DFT results

1. MgZn7Se8 (F-43m), Sb on Mg's site, an ordered alloy: HSE06 full width at half maximum of the emission band at 300 K for electron capture at charge +2 0.36 eV
2. TS2 of Si–Si bond oxidation by H2O2(aq), Si(OH)3–Si(SiH3)3 silicon model cluster, 3 further explicit waters, etchant at 1 mol/L, multistep oxidation; at this point: Si-O forms, Si-Si breaks, O-O breaks and 2 H transfers: ωB97M-V/SMD//B3LYP-D4 Wiberg bond order between the central Si and the leaving Si 0.61, intrinsic atomic orbital (IAO) charge on the Si center 1.66 e, IAO charge on the leaving Si -0.22 e
3. α-aluminium oxide (R-3c, rhombohedral), Pt_i, spin magnetic moments of 0 and 1 μB in charge states +4 and +3, respectively: HISS (remark: the same atoms are lower as another defect; an unsure charge correction; this method missed its lab check) (3+/4+) transition level above the valence band 2.77 eV, (3+/4+) transition level below the conduction band 6.67 eV
4. Si vacancy near the interface of nitrided SiO2 on the polar faces of 4H-SiC, 6.4 Å into the 4H-SiC from interface 2, the C face, (000-1), of 4H-SiC against nitrided SiO2, at a site bonded to 4 C: r2SCAN (remark: one site in one model; one charge is only metastable; the same calculation in HSE06 missed its lab check) position of the -3/-4 charge transition level relative to the valence-band maximum of 4H-SiC 2.80 eV
5. NH3* on PF3-precovered Mo(110), 3.6 PF3 nm⁻², supercell area of 1.12 nm²: RPBE//rev-vdW-DF2 (remark: the same calculation in rev-vdW-DF2 missed its lab check on clean surfaces) E_ads (negative if bound) -0.85 eV, adsorption energy difference from the bare surface (positive if weaker) -0.19 eV
6. reaction Sc(Me-amd)Cp2* → Sc(cyclo[CCHCHCHCH])(Me-amd)(Cp)* + H* on Al/Sc-terminated Al3Sc(111) precovered with 2.0 (Cp) per nm², 2.03 nm² cell, Me-amd: N,N'-dimethylacetamidinate: optB88-vdW//rev-vdW-DF2 (remark: the same calculation in rev-vdW-DF2 missed its lab check on clean surfaces' barriers; any barrier to entering the layer is left out) apparent activation barrier, referenced to the gas-phase reactant -0.05 eV
7. In_2/SiO2(101) (α-cristobalite, 2.4 OSiMe3 nm⁻², 2.4 OH nm⁻²), most stable three-dimensional or standing geometry: r2SCAN+rVV10 (remark: an atom lies within the surface) minimum In–In distance within the cluster 2.99 angstrom, distance to the nearest surface H atom 2.78 angstrom, net Bader charge of the cluster 0.18 e, net spin magnetisation of the cluster by Hirshfeld partitioning 1.6 μ_B, adhesion energy of the cluster to the support, without cluster relaxation energy (positive = attractive) 0.51 eV
8. the reaction SiH2Cl2* → SiH2Cl* + Cl* on Co/Si-terminated CoSi(100) precovered with 3.2 Me-amd per nm², 1.56 nm² cell, Me-amd: N,N'-dimethylacetamidinate: harmonic transition-state theory on RPBE//rev-vdW-DF2 (remark: the layer rearranges into a lower form than its reference; the layer has a lower arrangement that the search missed) log10 kb (s⁻¹ per site, unit coverages) at 300 °C -0.9
9. β-Si3N4(0001) with 6.0 NH2 and 6.0 NH per nm², etch step (*N)2(*NH)SiBr + HCl(g) → (*N)2SiBrCl···*NH2 (HCl adding across the Si-N back bond (to *NH)), 1.50 nm² cell: r2SCAN+rVV10 (remark: a lower adsorbed state, with the proton already passed, may exist) zero-point vibrational energy (ZPVE) correction to the pre-reaction adsorption energy 0.04 eV
10. Hf0.5Zr0.5O2 in the tetragonal P42/nmc structure with K replacing 6.25% of the cations, charge-balanced by vacancies on 4.69% of the O sites, unstressed, disorder represented by a single Hf15Zr15K2O61 quasirandom cell: HSE06 (remark: not checked against measurements; the tetragonal cell is distorted, and is tetragonal only on average) computed Eg (counting any defect levels) 5.7 eV
11. monoclinic zirconium oxide (P2_1/c, monoclinic), Ta_Zr–Ga_Zr, charge -1, spin 1/2, about C1 symmetry, nucleus: Zr with 7 O at 2.04 to 2.28 Å, 3.42 Å from the atom with the most spin: r2SCAN on HSE06 geometries N↑ − N↓ in the atom's Voronoi cell 0.008 electrons
12. substitutional Mo on the Ti site 4.5 Å below the Si-terminated C49-TiSi2(021) surface, axes a < c < b: BEEF-vdW on rescaled rev-vdW-DF2 geometries (remark: the same calculation in rev-vdW-DF2 missed its lab check on pure metals; the real surface would probably be partly covered by its own adatoms) Mo-for-Ti substitution energy vs. solid molybdenum and titanium 0.94 eV
13. reaction CHNH2* → CNH2* + H* on Al-terminated D023-ZrAl3(110): RPBE//rev-vdW-DF2 (remark: not checked against measurements) ΔE_rxn (species adsorbed separately) 0.05 eV
14. amorphous In-Ga oxide (In:Ga = 1:5), O atom (bonded to 2 In and 2 Ga; 2.83 Å from the defect) at an O vacancy (charge 0; the missing O was bonded to 1 In and 2 Ga; nearest metals In at 1.4 Å, Ga at 1.5 Å, Ga at 2.5 Å, In at 3.4 Å and Ga at 3.6 Å): r2SCAN (remark: not checked against measurements; a learned potential made the glass; with the core hole its sign may differ) initial-state O 1s core-level shift (CLS) from the mean O binding energy in the defect-free film 0.68 eV, initial-state contribution to the O 1s binding energy shift, referenced to the same atom with no defect present -0.21 eV
15. BSG dielectric containing four boron atoms per 15 silicon atoms (represented by Si30B8O72), reaction B-O + H2 → B-H + H-O of one molecule with one B-O bond, at one 1.37 Å bond chosen for a low-energy saddle point, where the B under attack has 3 O neighbours and the leaving O has 1 B and 1 Si, its other bond lying at 124° to this one: PBE0-D3(BJ) on r2SCAN+rVV10 geometries (remark: the same calculation in r2SCAN+rVV10 missed its lab check on reaction energies; the glass is a bond-switching model) ΔEr with respect to the isolated gas molecule and the empty glass host (exothermic if < 0) 0.60 eV
16. the reaction OOH* → OH* + O* on Pt(111): harmonic transition-state theory on rev-vdW-DF2 (remark: this method missed its lab check on barriers; no saddle was found on the path) log10 of the rate constant of the forward reaction in s⁻¹ at 200 °C 13.0, log10 of the rate constant of the forward reaction in s⁻¹ at 300 °C 13.1, log10 of the rate constant of the forward reaction in s⁻¹ at 400 °C 13.1, log10 kb (s⁻¹ per site, unit coverages) at 300 °C -2.4
17. pair of identically oriented GaS monolayers undergoing interlayer slip from AbbA BccB to AbbA CaaC stacking, under +2% biaxial strain, stacking listed bottom to top, anions in uppercase: rev-vdW-DF2 (remark: not checked against measurements; this method probably binds layers somewhat too strongly) Eb 15.61 meV Å⁻², sliding barrier ΔE 15.06 meV per unit cell, energy barrier per unit area for interlayer sliding 1.289 meV Å⁻²
18. otherwise clean Si(001)-2×1 whose top layer is Ge, band of the symmetric Ge-Si stretch of SiH2 bonded to two Ge (one mode per cell) at the reacting site before the step SiH2* → SiH* + H* (bridging neighbouring atoms of two dimers in one row (Ge and Ge)), 2.4 nm² surface cell: rev-vdW-DF2 (remark: not checked against measurements; less sure, as it couples to atoms that were held) infrared band strength per cell for out-of-plane polarisation 0.1 km/mol
19. cubic Zn4SeS3 (P-43m, cubic), Ru_Zn, chemically ordered alloy: r2SCAN Bader charge on Ru for defect charge state q = +2 0.79 e, Bader charge on Ru for defect charge state q = +1 0.73 e, Bader charge on Ru for defect charge state q = -1 0.46 e
20. the reaction MoHCp2* → MoCp2* + H* on Si-terminated hexagonal MoSi2(10-11): r2SCAN+rVV10//rev-vdW-DF2 (remark: this method puts whole depositions too far uphill; the surface itself rearranges) ΔE_rxn (species adsorbed separately) -0.81 eV
21. fluorosilicate glass (SiOF) with 7% F (modelled as Si36F8O68), reaction Si-F + H2S → Si-SH + HF of one molecule with one Si-F bond, at one 1.58 Å bond picked for a low transition state and for a low product, with the attacked Si bonded to 1 F and 3 O, and the leaving F to 1 Si: transition-state theory on r2SCAN+rVV10 (remark: not checked against measurements; the glass is a bond-switching model; no tunnelling or back reaction) log₁₀ A (pre-exponential factor A in s⁻¹, with zero-point correction, 25 °C) 12.0, log10 of the rate constant in s⁻¹ from the pre-reaction complex at 400 °C -2.5, log₁₀ k_eff (effective rate per bond in s⁻¹, equilibrium with 1 bar gas, 400 °C) -5.8, log₁₀ A (pre-exponential factor A in s⁻¹, with zero-point correction, 400 °C) 11.3, log10 of the rate constant in s⁻¹ from the pre-reaction complex at 900 °C 3.2, log₁₀ k_eff (effective rate per bond in s⁻¹, equilibrium with 1 bar gas, 900 °C) -0.8
22. volume diffusion of zirconium in iridium: RPBE (remark: the same calculation in r2SCAN missed its lab check) vacancy-mediated migration barrier of substitutional Zr on Ir sites, as an Zr–vacancy pair 2.44 eV
23. a-HfO2 with an areal fluorine density of 6.7×10¹⁴ cm⁻², ligand transfer F* + Ga(CH3)3 → CH3* + GaF(CH3)2, which hands CH3 to a top Hf atom (originally bonded to 5 F and 1 O), 1.19 nm² supercell: HSE06-D3(BJ)//r2SCAN+rVV10 (remark: not checked against measurements; one patch of a glass that a learned potential made; the surface is metastable, as it has a lower form) ΔE_min of the bound states found relative to the separated reactants -1.32 eV, energy change from the most tightly bound state found to the separated products 2.24 eV
24. 4H-carborundum, P_Si–Cl_C, 4H polytype, charge -1, spin 1/2, on the hexagonal site of C and the quasi-cubic site of Si, about C1 symmetry, nucleus: Si with 3 C at 1.83 to 1.84 Å and 1 Cl at 2.41 Å, with the most spin: HSE06 N↑ − N↓ in the atom's Voronoi cell 0.299 electrons, site-projected net spin of s character (PAW sphere) 0.012 electrons, PAW-sphere p spin population of the atom 0.117 electrons, Nd↑ − Nd↓ in the atom's PAW sphere 0.018 electrons